First-principles data

According to EAM (force field), WPd3 intermetallic in I4/mmm (-1% [110] uniaxial strain) has a lowest optical phonon at the zone centre (negative if imaginary) of 115.9 cm⁻¹.